Relaxed structures from a DFT study of these cases:
- a 2-atom Zn cluster on monolayer WS2
- a single Zn adatom on monolayer WS2
- a 3-atom Zn cluster on monolayer WS2
- a 4-atom Zn cluster on monolayer WS2
- a 5-atom Zn cluster on monolayer WS2
- a 6-atom Zn cluster on monolayer WS2

They can include metastable forms and reference structures, such as a clean host or a free molecule. Learned potentials proposed many of the starting structures, and made any amorphous part.

A slab (S32W16Zn5), relaxed in r2SCAN+rVV10:
53
Lattice="12.6804 0 0 6.3402 10.9816 0 0 0 21.6" pbc="T T F"
S 1.593 0.917 1.998
S 4.755 0.912 2.014
S 7.918 0.917 1.999
S 11.095 0.919 1.988
S 3.172 3.656 2.003
S 6.339 3.656 2.003
S 9.507 3.663 2
S 12.683 3.663 1.999
S 4.755 6.396 1.988
S 7.927 6.404 1.992
S 11.095 6.41 2.005
S 14.263 6.404 1.992
S 6.345 9.152 1.993
S 9.514 9.155 2.004
S 12.676 9.155 2.005
S 15.845 9.152 1.994
W 4.755 8.227 3.543
W 0.005 0.006 3.553
W 9.506 0.006 3.554
W 1.585 2.745 3.565
W 4.755 2.747 3.571
W 7.926 2.744 3.566
W 11.095 2.748 3.556
W 6.345 5.493 3.558
W 9.506 5.492 3.563
W 12.684 5.492 3.562
W 15.846 5.493 3.558
W 7.928 8.23 3.56
W 11.095 8.239 3.569
W 14.262 8.23 3.56
W 9.505 10.979 3.573
W 12.686 10.98 3.573
S 1.576 0.912 5.132
S 4.755 0.913 5.135
S 7.935 0.912 5.133
S 11.096 0.912 5.114
S 3.167 3.665 5.128
S 6.343 3.665 5.128
S 9.512 3.662 5.125
S 12.679 3.662 5.125
S 4.754 6.415 5.123
S 7.917 6.41 5.129
S 11.095 6.404 5.127
S 14.273 6.41 5.129
S 6.33 9.15 5.119
S 9.501 9.146 5.135
S 12.689 9.146 5.136
S 15.859 9.149 5.12
Zn 17.441 10.213 7.622
Zn 6.128 7.644 7.682
Zn 16.084 7.604 7.67
Zn 7.327 9.882 7.844
Zn 14.882 9.84 7.86

A slab (S32W16Zn5), relaxed in r2SCAN+rVV10:
53
Lattice="12.6804 0 0 6.3402 10.9816 0 0 0 21.6" pbc="T T F"
S 1.585 0.911 2.005
S 4.752 0.908 1.997
S 7.927 0.912 1.999
S 11.1 0.913 2.006
S 3.168 3.656 1.992
S 6.345 3.659 1.989
S 9.514 3.662 2.001
S 12.679 3.659 1.994
S 4.759 6.41 1.993
S 7.93 6.412 1.999
S 11.092 6.408 2.004
S 14.255 6.411 1.985
S 6.344 9.153 2.006
S 9.506 9.153 2.013
S 12.675 9.153 2.001
S 15.852 9.155 1.993
W 15.84 5.496 3.538
W 3.171 0.006 3.572
W 6.339 0.002 3.564
W 4.758 2.739 3.552
W 7.929 2.743 3.556
W 11.1 2.748 3.564
W 14.26 2.746 3.562
W 6.347 5.492 3.555
W 9.509 5.49 3.566
W 12.681 5.485 3.558
W 7.92 8.233 3.574
W 11.096 8.236 3.569
W 14.268 8.239 3.553
W 17.432 8.241 3.562
W 6.343 10.98 3.571
W 15.851 10.978 3.563
S 1.587 0.924 5.136
S 4.758 0.925 5.133
S 7.926 0.915 5.126
S 11.094 0.916 5.129
S 3.177 3.671 5.121
S 6.338 3.659 5.113
S 9.511 3.658 5.127
S 12.688 3.664 5.131
S 4.748 6.397 5.118
S 7.917 6.4 5.134
S 11.099 6.402 5.128
S 14.272 6.399 5.12
S 6.332 9.147 5.137
S 15.849 9.143 5.128
S 9.51 9.152 5.134
S 12.685 9.152 5.125
Zn 4.94 4.162 7.632
Zn 14.744 5.017 7.658
Zn 16.153 7.27 7.726
Zn 5.896 6.575 7.814
Zn 2.903 2.645 7.862

A slab (S32W16Zn5), relaxed in r2SCAN+rVV10:
53
Lattice="12.6804 0 0 6.3402 10.9816 0 0 0 21.6" pbc="T T F"
S 1.581 0.914 2.001
S 4.754 0.915 1.995
S 7.927 0.915 1.999
S 11.099 0.913 2.006
S 3.169 3.661 1.997
S 6.34 3.66 1.997
S 9.511 3.658 1.998
S 12.68 3.663 2.003
S 4.754 6.406 1.997
S 7.925 6.408 1.995
S 11.098 6.403 1.999
S 14.264 6.407 1.999
S 12.684 9.15 2
S 6.34 9.155 2.002
S 9.509 9.151 1.993
S 15.848 9.15 2.003
W 3.171 0.001 3.56
W 6.341 0.004 3.558
W 9.509 0 3.566
W 1.586 2.748 3.562
W 4.755 2.746 3.559
W 7.925 2.746 3.561
W 11.096 2.746 3.565
W 3.17 5.491 3.558
W 6.34 5.492 3.558
W 9.508 5.489 3.557
W 12.684 5.493 3.567
W 4.754 8.234 3.562
W 7.925 8.236 3.561
W 11.096 8.236 3.558
W 14.265 8.232 3.567
W 6.343 10.98 3.572
S 1.592 0.919 5.13
S 4.755 0.916 5.125
S 7.923 0.917 5.126
S 11.093 0.916 5.131
S 3.172 3.661 5.125
S 6.339 3.662 5.123
S 9.507 3.661 5.126
S 12.682 3.66 5.131
S 4.755 6.403 5.125
S 7.924 6.404 5.125
S 11.09 6.405 5.126
S 14.265 6.405 5.13
S 6.34 9.144 5.13
S 9.514 9.15 5.112
S 12.678 9.155 5.127
S 15.851 9.15 5.131
Zn 12.635 7.319 7.683
Zn 7.904 8.661 8.06
Zn 9.242 10.836 8.079
Zn 10.483 8.577 8.372
Zn 8.989 9.47 10.285

A slab (S32W16Zn5), relaxed in r2SCAN+rVV10:
53
Lattice="12.6804 0 0 6.3402 10.9816 0 0 0 21.6" pbc="T T F"
S 1.584 0.913 2.003
S 4.758 0.914 2.001
S 7.922 0.914 2.001
S 11.097 0.913 2
S 3.17 3.656 1.995
S 6.341 3.659 1.997
S 9.508 3.661 2
S 12.679 3.658 1.994
S 4.758 6.41 1.994
S 7.928 6.408 2
S 11.092 6.408 1.999
S 14.264 6.409 1.988
S 6.34 9.151 2.005
S 9.511 9.151 2.005
S 12.68 9.154 2.001
S 15.852 9.15 1.998
W -0.001 0 3.568
W 3.171 0.002 3.565
W 6.341 0.001 3.568
W 9.511 0 3.56
W 4.758 2.745 3.561
W 7.925 2.744 3.563
W 11.094 2.745 3.56
W 14.262 2.745 3.561
W 3.172 5.494 3.55
W 6.34 5.492 3.556
W 9.51 5.49 3.564
W 12.68 5.489 3.555
W 4.755 8.235 3.566
W 7.926 8.236 3.567
W 11.098 8.236 3.567
W 14.267 8.237 3.559
S 1.585 0.916 5.13
S 4.754 0.919 5.132
S 7.929 0.915 5.129
S 11.092 0.916 5.128
S 3.165 3.666 5.119
S 6.34 3.663 5.125
S 9.51 3.659 5.127
S 12.678 3.663 5.125
S 4.753 6.402 5.127
S 7.923 6.404 5.127
S 11.1 6.402 5.129
S 14.268 6.403 5.106
S 12.683 9.149 5.132
S 6.339 9.15 5.131
S 9.512 9.152 5.13
S 15.849 9.152 5.128
Zn 4.771 3.091 7.816
Zn 13.184 5.657 8.13
Zn 3.008 4.968 8.172
Zn 14.98 7.472 8.16
Zn 14.618 6.01 10.298

A slab (S32W16Zn5), relaxed in PBEsol:
53
Lattice="12.5852 0 0 6.2926 10.8991 0 0 0 21.4378" pbc="T T F"
S 1.583 0.911 1.966
S 4.72 0.904 1.984
S 7.856 0.911 1.967
S 11.012 0.914 1.955
S 3.147 3.627 1.972
S 6.292 3.627 1.972
S 9.436 3.635 1.969
S 12.588 3.635 1.969
S 4.72 6.343 1.953
S 7.868 6.357 1.96
S 11.012 6.363 1.976
S 14.156 6.357 1.961
S 6.301 9.084 1.958
S 9.443 9.086 1.975
S 12.581 9.086 1.975
S 15.723 9.084 1.959
W 0.004 0.006 3.523
W 9.435 0.006 3.523
W 1.572 2.723 3.539
W 4.719 2.726 3.544
W 7.867 2.723 3.539
W 11.012 2.727 3.53
W 6.297 5.452 3.53
W 9.434 5.452 3.537
W 12.59 5.452 3.536
W 15.727 5.452 3.53
W 4.719 8.164 3.508
W 7.868 8.168 3.534
W 11.012 8.178 3.545
W 14.156 8.168 3.534
W 9.432 10.896 3.548
W 12.591 10.896 3.548
S 1.561 0.902 5.112
S 4.719 0.907 5.112
S 7.878 0.902 5.112
S 11.012 0.901 5.091
S 3.144 3.638 5.105
S 6.295 3.638 5.105
S 9.441 3.635 5.103
S 12.584 3.635 5.103
S 4.719 6.371 5.102
S 7.854 6.364 5.109
S 11.012 6.355 5.105
S 14.17 6.363 5.109
S 6.277 9.081 5.094
S 9.428 9.078 5.116
S 12.596 9.078 5.116
S 15.747 9.081 5.094
Zn 15.948 7.529 7.532
Zn 6.082 7.551 7.538
Zn 17.309 10.111 7.489
Zn 7.289 9.784 7.705
Zn 14.748 9.764 7.717

A slab (S32W16Zn5), relaxed in rev-vdW-DF2:
53
Lattice="12.6932 0 0 6.3466 10.9926 0 0 0 21.6218" pbc="T T F"
S 1.591 0.916 1.99
S 4.761 0.915 2.001
S 7.93 0.917 1.992
S 11.107 0.918 1.985
S 3.175 3.661 1.993
S 6.346 3.661 1.994
S 9.518 3.664 1.99
S 12.694 3.664 1.988
S 4.76 6.406 1.984
S 7.934 6.412 1.985
S 11.105 6.414 1.991
S 14.279 6.412 1.984
S 6.351 9.161 1.99
S 9.52 9.163 1.992
S 12.693 9.164 1.992
S 15.862 9.161 1.989
W 0.002 0.004 3.563
W 9.518 0.004 3.563
W 1.586 2.748 3.567
W 4.76 2.749 3.572
W 7.934 2.748 3.569
W 11.107 2.75 3.562
W 6.35 5.498 3.564
W 9.518 5.497 3.564
W 12.695 5.497 3.562
W 15.863 5.498 3.562
W 4.76 8.239 3.556
W 7.936 8.24 3.566
W 11.106 8.246 3.566
W 14.276 8.24 3.565
W 9.517 10.991 3.572
W 12.697 10.991 3.573
S 1.582 0.916 5.146
S 4.76 0.915 5.149
S 7.939 0.914 5.147
S 11.107 0.916 5.134
S 3.171 3.668 5.144
S 6.348 3.668 5.145
S 9.522 3.666 5.142
S 12.693 3.666 5.14
S 4.759 6.417 5.138
S 7.931 6.414 5.143
S 11.107 6.412 5.14
S 14.281 6.413 5.141
S 6.34 9.159 5.139
S 9.518 9.157 5.146
S 12.696 9.156 5.146
S 15.872 9.158 5.139
Zn 17.457 10.194 7.779
Zn 6.197 7.486 7.859
Zn 16.006 7.479 7.862
Zn 7.472 9.853 8.052
Zn 14.748 9.856 8.055

A slab (S32W16Zn5), relaxed in PBEsol:
53
Lattice="12.5852 0 0 6.2926 10.8991 0 0 0 21.4378" pbc="T T F"
S 1.571 0.908 1.974
S 4.716 0.908 1.963
S 7.87 0.908 1.964
S 11.018 0.905 1.977
S 3.144 3.633 1.965
S 6.291 3.634 1.964
S 9.441 3.629 1.964
S 12.586 3.635 1.972
S 4.718 6.36 1.965
S 7.863 6.36 1.962
S 11.016 6.357 1.969
S 14.155 6.36 1.967
S 6.291 9.085 1.974
S 9.44 9.083 1.965
S 12.588 9.079 1.969
S 15.73 9.081 1.972
W 3.147 0 3.535
W 6.293 0.005 3.525
W 9.437 0 3.538
W 1.575 2.729 3.537
W 4.718 2.726 3.53
W 7.865 2.725 3.53
W 11.011 2.726 3.538
W 9.435 5.446 3.525
W 6.291 5.45 3.531
W 12.589 5.452 3.541
W 15.73 5.45 3.528
W 4.717 8.171 3.538
W 7.866 8.174 3.534
W 11.014 8.173 3.535
W 14.158 8.17 3.541
W 6.297 10.897 3.547
S 1.582 0.912 5.112
S 4.721 0.91 5.103
S 7.862 0.912 5.1
S 11.009 0.91 5.107
S 3.15 3.638 5.102
S 6.292 3.633 5.097
S 9.434 3.634 5.1
S 12.585 3.634 5.109
S 4.717 6.352 5.102
S 7.866 6.356 5.103
S 11.006 6.353 5.105
S 14.156 6.359 5.114
S 6.295 9.073 5.112
S 9.442 9.08 5.095
S 12.587 9.09 5.105
S 15.731 9.082 5.109
Zn 12.449 7.337 7.456
Zn 7.761 8.611 7.835
Zn 9.084 10.805 7.842
Zn 10.332 8.558 8.277
Zn 8.743 9.509 10.082

A slab (S32W16Zn5), relaxed in rev-vdW-DF2:
53
Lattice="12.6932 0 0 6.3466 10.9926 0 0 0 21.6218" pbc="T T F"
S 1.587 0.917 1.992
S 4.757 0.916 1.989
S 7.936 0.916 1.99
S 11.107 0.915 1.993
S 3.172 3.662 1.988
S 6.346 3.665 1.99
S 9.521 3.662 1.99
S 12.694 3.665 1.993
S 4.762 6.414 1.989
S 7.932 6.413 1.989
S 11.108 6.414 1.991
S 14.278 6.413 1.988
S 6.345 9.16 1.991
S 9.52 9.162 1.99
S 12.693 9.158 1.991
S 15.866 9.16 1.993
W 0.001 -0.001 3.567
W 3.173 0.001 3.568
W 6.347 0.002 3.561
W 9.519 0 3.568
W 4.76 2.748 3.564
W 7.933 2.748 3.565
W 11.106 2.749 3.568
W 1.587 2.75 3.567
W 3.175 5.495 3.559
W 6.346 5.496 3.566
W 9.518 5.495 3.561
W 12.695 5.498 3.568
W 4.758 8.243 3.567
W 7.933 8.244 3.566
W 11.106 8.245 3.567
W 14.279 8.242 3.568
S 1.587 0.918 5.142
S 4.763 0.917 5.142
S 7.931 0.917 5.142
S 11.107 0.916 5.144
S 3.176 3.667 5.141
S 6.347 3.663 5.141
S 9.518 3.666 5.142
S 12.693 3.666 5.145
S 4.758 6.409 5.141
S 7.935 6.411 5.142
S 11.103 6.411 5.143
S 14.284 6.41 5.139
S 6.346 9.159 5.141
S 9.521 9.159 5.139
S 12.693 9.165 5.142
S 15.865 9.159 5.146
Zn 12.764 7.271 8.034
Zn 7.719 8.687 8.199
Zn 9.099 10.983 8.199
Zn 10.409 8.632 8.466
Zn 8.888 9.547 10.508

A slab (S32W16Zn6), relaxed in r2SCAN+rVV10:
54
Lattice="12.6804 0 0 6.3402 10.9816 0 0 0 21.6" pbc="T T F"
S 1.598 0.923 1.983
S 4.761 0.92 2.003
S 7.921 0.92 2.005
S 11.083 0.922 1.985
S 3.177 3.663 2.004
S 6.341 3.661 2.017
S 9.506 3.664 2.006
S 12.681 3.665 1.993
S 4.757 6.4 2.005
S 7.926 6.4 2.006
S 11.094 6.406 2.008
S 14.267 6.405 2.005
S 6.34 9.136 1.985
S 9.515 9.148 1.993
S 15.846 9.149 1.992
S 12.68 9.153 2.005
W -0.002 -0.001 3.522
W 6.339 0 3.568
W 4.751 2.743 3.573
W 7.929 2.743 3.574
W 11.097 2.748 3.556
W 14.262 2.749 3.554
W 3.17 5.49 3.568
W 6.34 5.496 3.574
W 9.509 5.49 3.571
W 12.68 5.488 3.565
W 7.929 8.236 3.557
W 11.092 8.237 3.565
W 14.265 8.236 3.563
W 17.43 8.236 3.556
W 9.512 10.976 3.554
W 15.847 10.976 3.556
S 1.568 0.905 5.111
S 4.747 0.91 5.131
S 7.933 0.91 5.132
S 11.115 0.902 5.115
S 3.162 3.656 5.131
S 6.341 3.661 5.135
S 9.52 3.656 5.133
S 12.682 3.651 5.125
S 4.755 6.415 5.132
S 7.925 6.416 5.133
S 11.097 6.407 5.131
S 14.265 6.407 5.129
S 6.338 9.175 5.115
S 9.503 9.158 5.125
S 12.681 9.15 5.128
S 15.857 9.155 5.124
Zn 12.692 1.638 7.638
Zn 7.768 10.17 7.638
Zn 17.587 10.157 7.601
Zn 10.198 1.449 7.93
Zn 2.517 1.454 7.873
Zn 6.347 8.11 7.93

A slab (S32W16Zn6), relaxed in r2SCAN+rVV10:
54
Lattice="12.6804 0 0 6.3402 10.9816 0 0 0 21.6" pbc="T T F"
S 1.589 0.918 2.005
S 4.757 0.915 2.012
S 7.928 0.916 2.012
S 11.094 0.919 2.004
S 6.34 3.648 1.992
S 3.169 3.656 2.004
S 9.513 3.657 2.004
S 12.681 3.661 2.012
S 4.749 6.402 1.982
S 7.932 6.403 1.983
S 11.1 6.408 2.005
S 14.26 6.407 2.004
S 6.341 9.159 1.983
S 9.522 9.158 1.993
S 12.681 9.152 2.012
S 15.84 9.157 1.993
W 6.339 5.482 3.538
W 7.931 8.24 3.538
W 17.428 8.24 3.538
W 6.34 0 3.573
W 12.679 0.003 3.558
W 1.584 2.744 3.571
W 4.756 2.75 3.568
W 11.093 2.744 3.57
W 7.922 2.751 3.567
W 9.512 5.488 3.559
W 12.679 5.491 3.571
W 15.845 5.488 3.558
W 11.09 8.234 3.567
W 14.269 8.234 3.568
W 9.506 10.978 3.568
W 15.854 10.976 3.567
S 1.58 0.91 5.133
S 4.754 0.917 5.131
S 7.929 0.917 5.131
S 11.101 0.91 5.129
S 3.172 3.668 5.132
S 6.34 3.68 5.127
S 9.509 3.668 5.13
S 12.681 3.661 5.134
S 4.765 6.412 5.105
S 7.914 6.414 5.109
S 11.089 6.404 5.133
S 14.273 6.404 5.132
S 6.341 9.138 5.108
S 9.495 9.143 5.126
S 12.681 9.149 5.131
S 15.868 9.142 5.127
Zn 7.796 8.16 7.708
Zn 6.332 5.677 7.75
Zn 4.906 8.146 7.75
Zn 3.78 5.849 7.937
Zn 8.874 5.853 7.987
Zn 6.343 10.251 7.986

A slab (S32W16Zn6), relaxed in r2SCAN+rVV10:
54
Lattice="12.6804 0 0 6.3402 10.9816 0 0 0 21.6" pbc="T T F"
S 1.584 0.912 2.003
S 4.755 0.916 2.004
S 7.927 0.912 2.004
S 11.095 0.908 1.999
S 3.174 3.66 1.997
S 6.338 3.66 2.003
S 9.506 3.658 1.993
S 12.684 3.657 1.993
S 4.756 6.406 2.004
S 7.921 6.407 1.998
S 11.092 6.414 1.985
S 14.274 6.411 1.994
S 6.341 9.154 2.008
S 9.511 9.152 2.002
S 12.68 9.151 2
S 15.851 9.154 2.006
W 12.682 5.498 3.541
W 3.17 0.001 3.564
W 9.511 0.002 3.569
W 12.677 0.005 3.568
W 1.592 2.744 3.558
W 4.754 2.745 3.566
W 7.924 2.744 3.562
W 11.093 2.739 3.552
W 3.169 5.487 3.561
W 6.341 5.489 3.566
W 9.509 5.491 3.55
W 7.927 8.234 3.565
W 11.095 8.238 3.562
W 14.264 8.237 3.564
W 17.434 8.236 3.567
W 12.68 10.98 3.564
S 1.588 0.92 5.131
S 4.755 0.913 5.13
S 7.923 0.917 5.13
S 11.096 0.926 5.132
S 3.167 3.66 5.128
S 6.343 3.66 5.128
S 9.515 3.659 5.123
S 12.675 3.667 5.119
S 4.754 6.405 5.128
S 7.932 6.402 5.127
S 11.095 6.398 5.101
S 14.259 6.401 5.125
S 6.341 9.151 5.128
S 9.509 9.151 5.13
S 12.681 9.15 5.13
S 15.85 9.15 5.13
Zn 14.174 3.17 7.731
Zn 11.605 3.056 7.796
Zn 13.162 5.539 8.023
Zn 11.679 7.699 8.034
Zn 10.392 5.486 8.08
Zn 11.784 6.118 10.19

A slab (S32W16Zn6), relaxed in r2SCAN+rVV10:
54
Lattice="12.6804 0 0 6.3402 10.9816 0 0 0 21.6" pbc="T T F"
S 1.585 0.916 2.007
S 4.754 0.914 1.998
S 7.929 0.915 2.003
S 11.095 0.917 2.014
S 3.168 3.659 2.001
S 6.341 3.66 2
S 9.514 3.659 2.005
S 12.679 3.654 2.001
S 4.756 6.407 1.999
S 7.925 6.407 1.998
S 11.093 6.402 1.997
S 14.269 6.405 1.992
S 6.342 9.153 2.008
S 9.502 9.155 1.994
S 12.685 9.156 1.984
S 15.855 9.155 2.002
W 11.092 8.244 3.542
W 0.001 0 3.571
W 6.339 0.001 3.558
W 9.507 -0.001 3.571
W 4.754 2.745 3.56
W 7.924 2.745 3.563
W 11.096 2.75 3.574
W 14.264 2.745 3.566
W 3.17 5.49 3.559
W 6.339 5.49 3.558
W 9.503 5.49 3.564
W 12.685 5.486 3.553
W 4.756 8.233 3.564
W 7.928 8.232 3.566
W 14.265 8.235 3.553
W 9.51 10.979 3.563
S 1.589 0.915 5.13
S 4.756 0.914 5.125
S 7.92 0.916 5.13
S 11.095 0.916 5.134
S 3.173 3.662 5.124
S 6.339 3.661 5.124
S 9.508 3.666 5.134
S 12.682 3.672 5.131
S 4.755 6.402 5.124
S 7.926 6.405 5.127
S 11.1 6.415 5.117
S 14.263 6.405 5.121
S 6.342 9.148 5.13
S 9.52 9.145 5.13
S 12.676 9.147 5.097
S 15.846 9.146 5.127
Zn 11.349 5.045 7.741
Zn 9.637 7.056 7.696
Zn 14.188 9.13 8.05
Zn 11.768 10.03 8.09
Zn 12.237 7.414 8.189
Zn 12.736 8.88 10.255

A slab (S32W16Zn6), relaxed in r2SCAN+rVV10:
54
Lattice="12.6804 0 0 6.3402 10.9816 0 0 0 21.6" pbc="T T F"
S 1.585 0.916 2.006
S 4.754 0.915 1.998
S 7.929 0.915 2.002
S 11.095 0.917 2.014
S 3.168 3.659 2.001
S 6.341 3.66 2.001
S 9.514 3.659 2.005
S 12.678 3.654 2.001
S 4.756 6.407 2
S 7.925 6.407 1.999
S 11.093 6.402 1.997
S 14.268 6.405 1.992
S 6.342 9.153 2.008
S 9.502 9.154 1.994
S 12.685 9.155 1.984
S 15.855 9.155 2.002
W 11.092 8.244 3.542
W 0.001 0 3.571
W 6.339 0 3.557
W 9.507 -0.001 3.571
W 4.754 2.744 3.56
W 7.924 2.745 3.563
W 11.096 2.75 3.574
W 14.264 2.745 3.565
W 3.17 5.49 3.559
W 6.339 5.49 3.559
W 9.504 5.49 3.564
W 12.684 5.486 3.554
W 4.756 8.233 3.565
W 7.928 8.233 3.566
W 14.265 8.235 3.553
W 9.509 10.979 3.562
S 1.589 0.916 5.129
S 4.756 0.913 5.125
S 7.92 0.916 5.13
S 11.095 0.915 5.134
S 3.173 3.662 5.124
S 6.339 3.66 5.124
S 9.507 3.665 5.134
S 12.683 3.671 5.13
S 4.754 6.402 5.125
S 7.925 6.405 5.127
S 11.1 6.415 5.118
S 14.264 6.405 5.122
S 6.342 9.149 5.131
S 9.52 9.146 5.13
S 12.675 9.148 5.098
S 15.846 9.146 5.127
Zn 9.607 6.989 7.711
Zn 11.445 5.079 7.752
Zn 14.263 9.02 8.045
Zn 11.946 10.155 8.108
Zn 12.146 7.516 8.203
Zn 12.821 8.907 10.261

A slab (S32W16Zn6), relaxed in r2SCAN+rVV10:
54
Lattice="12.6804 0 0 6.3402 10.9816 0 0 0 21.6" pbc="T T F"
S 1.588 0.914 2.004
S 4.757 0.908 2.004
S 7.922 0.908 2.003
S 11.093 0.914 2.004
S 6.34 3.647 1.983
S 3.166 3.658 1.992
S 9.515 3.657 1.991
S 12.681 3.663 2.004
S 4.744 6.413 1.982
S 7.936 6.412 1.982
S 11.101 6.411 2.003
S 14.26 6.411 2.004
S 6.34 9.157 1.99
S 9.517 9.154 2.003
S 12.68 9.151 2.016
S 15.842 9.153 2.003
W 6.34 5.491 3.523
W 3.171 0 3.57
W 6.34 0.004 3.575
W 9.509 0 3.569
W 1.587 2.747 3.564
W 4.751 2.745 3.556
W 7.93 2.745 3.556
W 11.095 2.746 3.564
W 3.168 5.487 3.556
W 9.513 5.487 3.555
W 12.681 5.492 3.57
W 4.758 8.241 3.554
W 7.922 8.24 3.554
W 11.092 8.234 3.575
W 14.269 8.234 3.575
W 6.341 10.98 3.563
S 1.583 0.916 5.13
S 4.755 0.926 5.134
S 7.926 0.925 5.134
S 11.096 0.915 5.13
S 3.178 3.666 5.125
S 6.341 3.681 5.114
S 9.503 3.665 5.124
S 12.68 3.659 5.13
S 4.774 6.396 5.114
S 7.906 6.395 5.114
S 11.086 6.4 5.134
S 14.275 6.4 5.134
S 6.34 9.143 5.124
S 9.5 9.145 5.134
S 15.86 9.146 5.133
S 12.68 9.151 5.14
Zn 4.866 4.686 7.655
Zn 7.794 4.681 7.663
Zn 6.358 7.102 7.653
Zn 6.329 2.627 7.919
Zn 8.885 6.976 7.878
Zn 16.514 7.003 7.899

A slab (S32W16Zn6), relaxed in r2SCAN+rVV10:
54
Lattice="12.6804 0 0 6.3402 10.9816 0 0 0 21.6" pbc="T T F"
S 1.587 0.914 2.004
S 4.754 0.909 1.998
S 7.926 0.913 2
S 11.097 0.914 2.002
S 3.167 3.658 1.998
S 6.343 3.658 1.992
S 9.511 3.661 2
S 12.679 3.66 1.995
S 4.757 6.407 1.985
S 7.93 6.409 2
S 11.095 6.407 2.006
S 14.259 6.408 1.995
S 6.345 9.154 2
S 9.51 9.153 2.011
S 12.677 9.151 2.003
S 15.849 9.153 1.995
W 15.848 5.498 3.548
W 0 -0.001 3.565
W 3.172 0.005 3.571
W 6.34 0 3.564
W 4.759 2.738 3.554
W 7.926 2.744 3.56
W 11.096 2.746 3.561
W 14.257 2.747 3.564
W 6.342 5.491 3.553
W 9.51 5.489 3.566
W 12.681 5.485 3.564
W 7.923 8.235 3.569
W 11.097 8.236 3.57
W 14.267 8.237 3.56
W 17.434 8.238 3.554
W 15.851 10.98 3.563
S 1.584 0.921 5.134
S 4.757 0.923 5.132
S 7.927 0.915 5.126
S 11.094 0.915 5.126
S 3.173 3.667 5.122
S 6.337 3.66 5.121
S 9.51 3.658 5.127
S 12.682 3.662 5.13
S 4.756 6.406 5.098
S 7.92 6.402 5.13
S 11.097 6.403 5.13
S 14.271 6.404 5.131
S 6.335 9.149 5.13
S 15.852 9.146 5.127
S 9.509 9.153 5.133
S 12.684 9.152 5.129
Zn 3.206 2.228 7.704
Zn 14.511 4.365 7.696
Zn 4.737 4.274 8.082
Zn 15.92 6.642 8.067
Zn 5.773 6.66 8.124
Zn 4.404 5.772 10.211

A slab (S32W16Zn6), relaxed in r2SCAN+rVV10:
54
Lattice="12.6804 0 0 6.3402 10.9816 0 0 0 21.6" pbc="T T F"
S 1.583 0.913 2.003
S 4.754 0.914 2.003
S 7.926 0.912 2.001
S 11.095 0.91 2
S 3.173 3.656 1.992
S 6.338 3.658 1.999
S 9.507 3.656 1.99
S 12.681 3.661 1.997
S 4.757 6.409 1.998
S 7.922 6.41 1.996
S 11.096 6.41 1.989
S 14.269 6.41 1.993
S 6.341 9.155 2.008
S 9.51 9.152 2.004
S 12.68 9.151 2.002
S 15.851 9.153 2.006
W 9.508 5.489 3.548
W 3.171 0.001 3.567
W 6.34 0.001 3.563
W 9.51 0.002 3.569
W 12.679 0.006 3.568
W 1.591 2.746 3.56
W 4.754 2.745 3.563
W 7.925 2.744 3.56
W 11.09 2.742 3.556
W 3.172 5.485 3.553
W 6.341 5.49 3.561
W 12.683 5.499 3.551
W 4.755 8.236 3.567
W 7.927 8.236 3.567
W 11.095 8.236 3.564
W 14.266 8.236 3.566
S 1.587 0.923 5.134
S 4.756 0.915 5.13
S 7.923 0.917 5.13
S 11.093 0.926 5.133
S 3.167 3.66 5.127
S 6.341 3.66 5.124
S 9.512 3.66 5.122
S 12.674 3.669 5.125
S 4.755 6.401 5.124
S 7.929 6.4 5.124
S 11.089 6.397 5.109
S 14.271 6.398 5.122
S 12.68 9.148 5.132
S 6.341 9.152 5.129
S 9.511 9.15 5.134
S 15.851 9.15 5.133
Zn 13.962 3.086 7.702
Zn 11.434 3.136 7.797
Zn 12.149 7.741 7.794
Zn 13.661 5.649 7.997
Zn 10.862 5.649 8.409
Zn 12.528 6.629 10.118

A slab (S32W16Zn6), relaxed in PBEsol:
54
Lattice="12.5852 0 0 6.2926 10.8991 0 0 0 21.4378" pbc="T T F"
S 6.293 3.614 1.945
S 4.703 6.367 1.944
S 7.882 6.367 1.944
S 1.577 0.906 1.976
S 4.72 0.899 1.974
S 7.865 0.899 1.974
S 11.008 0.906 1.976
S 3.141 3.63 1.959
S 9.444 3.629 1.958
S 12.585 3.637 1.976
S 11.02 6.364 1.974
S 14.15 6.364 1.974
S 6.293 9.089 1.958
S 9.448 9.087 1.974
S 12.585 9.082 1.988
S 15.722 9.087 1.974
W 3.147 -0.001 3.546
W 9.438 -0.001 3.547
W 1.576 2.726 3.538
W 4.716 2.726 3.527
W 7.87 2.726 3.527
W 11.01 2.726 3.538
W 3.145 5.446 3.526
W 6.293 5.449 3.48
W 9.44 5.446 3.526
W 12.585 5.451 3.546
W 4.723 8.178 3.526
W 7.862 8.178 3.526
W 6.293 10.896 3.538
W 6.293 0.005 3.55
W 11.008 8.172 3.55
W 14.162 8.172 3.55
S 1.571 0.91 5.108
S 4.721 0.923 5.114
S 7.863 0.923 5.114
S 11.015 0.91 5.108
S 3.159 3.641 5.103
S 9.427 3.64 5.103
S 12.585 3.63 5.108
S 6.293 3.664 5.088
S 4.746 6.343 5.088
S 7.839 6.343 5.087
S 10.998 6.352 5.113
S 14.172 6.352 5.114
S 6.293 9.068 5.103
S 9.426 9.073 5.113
S 12.585 9.083 5.118
S 15.744 9.073 5.113
Zn 4.836 4.634 7.52
Zn 7.734 4.635 7.519
Zn 6.303 7.055 7.518
Zn 8.832 6.925 7.737
Zn 16.361 6.939 7.743
Zn 6.288 2.563 7.759
